Calculations on Hf2Zr8Ti (C2/m) with DFT (r2SCAN) yield a volume per atom of 22.7 A^3/atom.